DFT results

Calculations on trigonal GeBi2Sb2Se7 (P3m1, no. 156) (shear strain of +3% between the [1-100] and [0001] directions) with rev-vdW-DF2 yield an energy relative to the unstrained cell of 2.304 meV/atom and a shear stress of 0.933 GPa.
With GFN1-xTB (tight binding), we obtain for In2PAs (P-4m2) (+2.25% biaxial strain in the (001) plane, other dimensions held) an energy relative to the unstrained cell of 10.49 meV/atom and a mean in-plane stress, positive in tension of 2.595 GPa.